Computed values

When Si migration along the Σ9 (114)[1-10] symmetric tilt GB of bcc W is calculated with DFT (PBEsol) (remark: the same calculation in r2SCAN missed its lab check; may depend on the cell's width), the E_m of the Si interstitial/interstitialcy along [22-1] is 4.23 eV.